Task: estimate the PBEsol+D3(BJ) result for CuIn (space group P4/mmm) (remark: doubtful).
Answer: Fermi velocity averaged over the Fermi surface 10.56 10⁵ m/s

Q: What does PBE give for AgZn (space group R-3m) (remark: doubtful)?
A: The Fermi velocity averaged over the Fermi surface is 11.99 10⁵ m/s.

Q: What does PBEsol give for L12 Ni3Ge (space group Pm-3m)?
A: The Fermi velocity averaged over the Fermi surface is 1.627 10⁵ m/s.

Task: estimate the PBEsol result for CuPd3 (space group Cmmm) (with the lattice vectors of Ni3Cu) (remark: doubtful).
Answer: Fermi velocity averaged over the Fermi surface 4.664 10⁵ m/s

Q: What does PBEsol give for AuCu3-type ThSn3 (space group Pm-3m) (remark: doubtful)?
A: The Fermi velocity averaged over the Fermi surface is 5.476 10⁵ m/s.

Task: estimate the LDA result for AgCoCuTi (space group P4mm) (remark: doubtful).
Answer: Fermi velocity averaged over the Fermi surface 2.349 10⁵ m/s

Task: estimate the LDA result for L12 Al3Sc (remark: doubtful).
Answer: Fermi velocity averaged over the Fermi surface 7.626 10⁵ m/s

Task: estimate the optB88-vdW result for L10 CuNi (space group P4/mmm) (-1% strain applied along the [110] axis).
Answer: Fermi velocity averaged over the Fermi surface 2.807 10⁵ m/s, strain energy per atom 0.277 meV/atom and σ (uniaxial, tension positive) -0.876 GPa